Within RPBE//rev-vdW-DF2, anti-CdI2-type dititanium monoxide (remark: not checked against measurements) is found to have a harmonic formation free energy at 200 °C relative to solid Ti and gaseous O₂ at 1 bar of -1.485 eV per atom, a harmonic formation free energy at 300 °C relative to solid Ti and gaseous O₂ at 1 bar of -1.449 eV per atom and a harmonic formation free energy at 400 °C relative to solid Ti and gaseous O₂ at 1 bar of -1.414 eV per atom.
WC-type molybdenum monophosphide was studied in optB88-vdW//rev-vdW-DF2 (remark: not checked against measurements), where its formation free energy at 200 °C with harmonic phonons, referenced to solid Mo and black phosphorus equals -0.610 eV per atom, its formation free energy at 300 °C with harmonic phonons, referenced to solid Mo and black phosphorus equals -0.604 eV per atom and its formation free energy at 400 °C with harmonic phonons, referenced to solid Mo and black phosphorus equals -0.599 eV per atom.
Within r2SCAN+rVV10//rev-vdW-DF2, rock-salt titanium(IV) carbide (remark: not checked against measurements) is found to have a harmonic formation free energy at 200 °C of -1.018 eV per atom, a harmonic formation free energy at 300 °C of -1.013 eV per atom and a harmonic formation free energy at 400 °C of -1.009 eV per atom.
Within rev-vdW-DF2, Al₃Pt₅ (Pbam) (remark: not checked against measurements) is found to have a harmonic formation free energy at 200 °C of -0.900 eV per atom, a harmonic formation free energy at 300 °C of -0.899 eV per atom and a harmonic formation free energy at 400 °C of -0.899 eV per atom.
Within r2SCAN+rVV10//rev-vdW-DF2, delta-tungstic oxide (remark: not checked against measurements; has imaginary modes) is found to have a harmonic formation free energy at 200 °C relative to solid W and gaseous O₂ at 1 bar of -1.997 eV per atom, a harmonic formation free energy at 300 °C relative to solid W and gaseous O₂ at 1 bar of -1.930 eV per atom and a harmonic formation free energy at 400 °C relative to solid W and gaseous O₂ at 1 bar of -1.865 eV per atom.
Cl₇Nb₃ (Cmce) was studied in r2SCAN+rVV10//rev-vdW-DF2 (remark: not checked against measurements), where its harmonic formation free energy at 200 °C relative to solid Nb and gaseous Cl₂ at 1 bar equals -1.296 eV per atom, its harmonic formation free energy at 300 °C relative to solid Nb and gaseous Cl₂ at 1 bar equals -1.237 eV per atom and its harmonic formation free energy at 400 °C relative to solid Nb and gaseous Cl₂ at 1 bar equals -1.178 eV per atom.
Within r2SCAN+rVV10//rev-vdW-DF2, NiO (R-3m) (remark: not checked against measurements; open d shells are described poorly without a U) is found to have a harmonic formation free energy at 200 °C relative to solid Ni and gaseous O₂ at 1 bar of -1.041 eV per atom, a harmonic formation free energy at 300 °C relative to solid Ni and gaseous O₂ at 1 bar of -0.997 eV per atom and a harmonic formation free energy at 400 °C relative to solid Ni and gaseous O₂ at 1 bar of -0.954 eV per atom.
Within RPBE//rev-vdW-DF2, γ-brass Co₂Zn₁₁ (remark: not checked against measurements) is found to have a harmonic formation free energy at 200 °C of -0.050 eV per atom, a harmonic formation free energy at 300 °C of -0.046 eV per atom and a harmonic formation free energy at 400 °C of -0.042 eV per atom.
Within rev-vdW-DF2, C14 Al₂Hf (P6₃/mmc) (remark: not checked against measurements) is found to have a harmonic formation free energy at 200 °C of -0.408 eV per atom, a harmonic formation free energy at 300 °C of -0.402 eV per atom and a harmonic formation free energy at 400 °C of -0.396 eV per atom.
Within rev-vdW-DF2, Ru₂Si (Pnma) (remark: not checked against measurements) is found to have a harmonic formation free energy at 200 °C of -0.363 eV per atom, a harmonic formation free energy at 300 °C of -0.365 eV per atom and a harmonic formation free energy at 400 °C of -0.367 eV per atom.
Within optB88-vdW//rev-vdW-DF2, Al₅Rh₂ (P6₃/mmc) (remark: not checked against measurements) is found to have a harmonic formation free energy at 200 °C of -0.733 eV per atom, a harmonic formation free energy at 300 °C of -0.730 eV per atom and a harmonic formation free energy at 400 °C of -0.727 eV per atom.
rock-salt vanadium(III) nitride (Fm3̄m) was studied in rev-vdW-DF2 (remark: not checked against measurements; has imaginary modes), where its harmonic formation free energy at 200 °C relative to solid V and gaseous N₂ at 1 bar equals -0.974 eV per atom, its harmonic formation free energy at 300 °C relative to solid V and gaseous N₂ at 1 bar equals -0.938 eV per atom and its harmonic formation free energy at 400 °C relative to solid V and gaseous N₂ at 1 bar equals -0.903 eV per atom.
rhombohedral boron subnitride B₁₃N₂ was studied in optB88-vdW//rev-vdW-DF2 (remark: not checked against measurements; has imaginary modes; its phonons are doubtful), where its formation free energy at 200 °C with harmonic phonons, referenced to α-boron and gaseous N₂ at 1 bar equals -0.187 eV per atom, its formation free energy at 300 °C with harmonic phonons, referenced to α-boron and gaseous N₂ at 1 bar equals -0.177 eV per atom and its formation free energy at 400 °C with harmonic phonons, referenced to α-boron and gaseous N₂ at 1 bar equals -0.167 eV per atom.
Within RPBE//rev-vdW-DF2, beta-Si3N4 (P63/m) (remark: not checked against measurements; has imaginary modes) is found to have a harmonic formation free energy at 200 °C relative to solid Si and gaseous N₂ at 1 bar of -0.590 eV per atom, a harmonic formation free energy at 300 °C relative to solid Si and gaseous N₂ at 1 bar of -0.534 eV per atom and a harmonic formation free energy at 400 °C relative to solid Si and gaseous N₂ at 1 bar of -0.478 eV per atom.
Nb4N5 (I4/m) was studied in rev-vdW-DF2 (remark: not checked against measurements), where its harmonic formation free energy at 200 °C relative to solid Nb and gaseous N₂ at 1 bar equals -0.954 eV per atom, its harmonic formation free energy at 300 °C relative to solid Nb and gaseous N₂ at 1 bar equals -0.902 eV per atom and its harmonic formation free energy at 400 °C relative to solid Nb and gaseous N₂ at 1 bar equals -0.851 eV per atom.
Al₃Zr₄ (P6/mmm) was studied in rev-vdW-DF2 (remark: not checked against measurements), where its harmonic formation free energy at 200 °C equals -0.440 eV per atom, its harmonic formation free energy at 300 °C equals -0.434 eV per atom and its harmonic formation free energy at 400 °C equals -0.428 eV per atom.
rock-salt nickel monohydride was studied in optB88-vdW//rev-vdW-DF2 (remark: not checked against measurements), where its harmonic formation free energy at 200 °C relative to solid Ni and gaseous H₂ at 1 bar equals 0.125 eV per atom, its harmonic formation free energy at 300 °C relative to solid Ni and gaseous H₂ at 1 bar equals 0.154 eV per atom and its harmonic formation free energy at 400 °C relative to solid Ni and gaseous H₂ at 1 bar equals 0.182 eV per atom.
Within optB88-vdW//rev-vdW-DF2, tantalum dihydride (Fm3̄m) (remark: not checked against measurements) is found to have a harmonic formation free energy at 200 °C relative to solid Ta and gaseous H₂ at 1 bar of 0.149 eV per atom, a harmonic formation free energy at 300 °C relative to solid Ta and gaseous H₂ at 1 bar of 0.196 eV per atom and a harmonic formation free energy at 400 °C relative to solid Ta and gaseous H₂ at 1 bar of 0.244 eV per atom.
Hf₃P (P4₂/n) was studied in r2SCAN+rVV10//rev-vdW-DF2 (remark: not checked against measurements), where its formation free energy at 200 °C with harmonic phonons, referenced to solid Hf and black phosphorus equals -0.866 eV per atom, its formation free energy at 300 °C with harmonic phonons, referenced to solid Hf and black phosphorus equals -0.862 eV per atom and its formation free energy at 400 °C with harmonic phonons, referenced to solid Hf and black phosphorus equals -0.859 eV per atom.
Within optB88-vdW//rev-vdW-DF2, marcasite-type RuP2 (Pnnm) (remark: not checked against measurements) is found to have a formation free energy at 200 °C with harmonic phonons, referenced to solid Ru and black phosphorus of -0.568 eV per atom, a formation free energy at 300 °C with harmonic phonons, referenced to solid Ru and black phosphorus of -0.563 eV per atom and a formation free energy at 400 °C with harmonic phonons, referenced to solid Ru and black phosphorus of -0.557 eV per atom.
Within optB88-vdW//rev-vdW-DF2, CrB-type niobium monoboride (Cmcm) (remark: not checked against measurements) is found to have a harmonic formation free energy at 200 °C of -0.731 eV per atom, a harmonic formation free energy at 300 °C of -0.726 eV per atom and a harmonic formation free energy at 400 °C of -0.722 eV per atom.
Within rev-vdW-DF2, PTa₃ (P4₂/nbc) (remark: not checked against measurements) is found to have a formation free energy at 200 °C with harmonic phonons, referenced to solid Ta and black phosphorus of -0.578 eV per atom, a formation free energy at 300 °C with harmonic phonons, referenced to solid Ta and black phosphorus of -0.573 eV per atom and a formation free energy at 400 °C with harmonic phonons, referenced to solid Ta and black phosphorus of -0.568 eV per atom.
Within rev-vdW-DF2, Rh₅Si₃ (Pbam) (remark: not checked against measurements) is found to have a harmonic formation free energy at 200 °C of -0.731 eV per atom, a harmonic formation free energy at 300 °C of -0.734 eV per atom and a harmonic formation free energy at 400 °C of -0.736 eV per atom.
alpha-Si₄Zr₅ was studied in rev-vdW-DF2 (remark: not checked against measurements), where its harmonic formation free energy at 200 °C equals -0.887 eV per atom, its harmonic formation free energy at 300 °C equals -0.882 eV per atom and its harmonic formation free energy at 400 °C equals -0.878 eV per atom.
Pt₇Zn₁₂ (Pbam) was studied in rev-vdW-DF2 (remark: not checked against measurements), where its harmonic formation free energy at 200 °C equals -0.462 eV per atom, its harmonic formation free energy at 300 °C equals -0.459 eV per atom and its harmonic formation free energy at 400 °C equals -0.457 eV per atom.
Within RPBE//rev-vdW-DF2, Ta6Zn7 (R-3m) (remark: not checked against measurements) is found to have a harmonic formation free energy at 200 °C of -0.036 eV per atom, a harmonic formation free energy at 300 °C of -0.028 eV per atom and a harmonic formation free energy at 400 °C of -0.020 eV per atom.
Within RPBE//rev-vdW-DF2, PV₃ (P4₂/n) (remark: not checked against measurements) is found to have a formation free energy at 200 °C with harmonic phonons, referenced to solid V and black phosphorus of -0.629 eV per atom, a formation free energy at 300 °C with harmonic phonons, referenced to solid V and black phosphorus of -0.621 eV per atom and a formation free energy at 400 °C with harmonic phonons, referenced to solid V and black phosphorus of -0.613 eV per atom.
I₇Ta₃ (Cmce) was studied in optB88-vdW//rev-vdW-DF2 (remark: not checked against measurements), where its harmonic formation free energy at 200 °C relative to solid Ta and gaseous I2 at 1 bar equals -0.495 eV per atom, its harmonic formation free energy at 300 °C relative to solid Ta and gaseous I2 at 1 bar equals -0.436 eV per atom and its harmonic formation free energy at 400 °C relative to solid Ta and gaseous I2 at 1 bar equals -0.378 eV per atom.
Within rev-vdW-DF2, C₅Ti₈ (R3̄m) (remark: not checked against measurements) is found to have a harmonic formation free energy at 200 °C of -0.793 eV per atom, a harmonic formation free energy at 300 °C of -0.788 eV per atom and a harmonic formation free energy at 400 °C of -0.783 eV per atom.
Within r2SCAN+rVV10//rev-vdW-DF2, Al₅Mo (P6₃22) (remark: not checked against measurements) is found to have a harmonic formation free energy at 200 °C of -0.240 eV per atom, a harmonic formation free energy at 300 °C of -0.235 eV per atom and a harmonic formation free energy at 400 °C of -0.230 eV per atom.
beta1-divanadium hydride was studied in optB88-vdW//rev-vdW-DF2 (remark: not checked against measurements), where its harmonic formation free energy at 200 °C relative to solid V and gaseous H₂ at 1 bar equals -0.026 eV per atom, its harmonic formation free energy at 300 °C relative to solid V and gaseous H₂ at 1 bar equals -0.003 eV per atom and its harmonic formation free energy at 400 °C relative to solid V and gaseous H₂ at 1 bar equals 0.020 eV per atom.
Within rev-vdW-DF2, scandium trichloride (R3̄) (remark: not checked against measurements; has imaginary modes) is found to have a harmonic formation free energy at 200 °C relative to solid Sc and gaseous Cl₂ at 1 bar of -2.018 eV per atom, a harmonic formation free energy at 300 °C relative to solid Sc and gaseous Cl₂ at 1 bar of -1.959 eV per atom and a harmonic formation free energy at 400 °C relative to solid Sc and gaseous Cl₂ at 1 bar of -1.902 eV per atom.